| crystal | symmetry | system | functional | result |
|---|---|---|---|---|
| trigonal W₂SeTe₃ | P3m1 | uniaxial strain ∥ [112̄0]: +1.2% | PBE0 | calculated smallest direct gap 1.943 eV |
| In3AlN3As | Pm | - | PET-OMat-S (machine-learned potential) | volume 17.4 Å³/atom |